DFT results

* Ca₆Sn₂Ge (calcium tin germanide) [P6̄2m], (101̄0) surface, Ca termination above Sn: DFT (r2SCAN) outward shift δz of outer Ca atoms with respect to mid-slab -0.09 Å
* C14H28Cu2O20 [P-1], (011) surface, ending in H (out of H3O2) over half a plane of O, 2 H (out of H4O), H, H2O (out of H4O), half a plane of O, CuO, O, H, H2O2 (out of H3O2) and H: r²SCAN+rVV10 outward shift δz of outer H atoms with respect to mid-slab -0.49 Å